DFT results

When Zr2SnHfO6S2 (Fmm2) is calculated with DFT-r2SCAN, the E_form is -2.71 eV per atom.

When PbTaS2 (P63/mmc) is calculated with DFT-r2SCAN, the E_form is -1.01 eV per atom.

When WHfC (P3m1) is calculated with DFT-PBE, the E_form is -0.45 eV per atom.

When MgCdSSe (R3m) is calculated with PET-OMat-S (machine-learned potential), the E_form is -0.97 eV per atom.

When A15 triniobium germanide (Pm-3n) is calculated with MACE-MPA-0 (machine-learned potential), the E_form is -0.31 eV per atom.

When Pt3Zn3SnSb (Pmm2) is calculated with DFT-PBE, the E_form is -0.23 eV per atom.

When HfMoCSi (R3m) is calculated with SevenNet-l3i5 (machine-learned potential), the E_form is -0.54 eV per atom.

When TiPt4Si3 (Pm) is calculated with DFT-PBE (remark: doubtful: it includes the strain energy of another functional's geometry), the E_form is -0.66 eV per atom.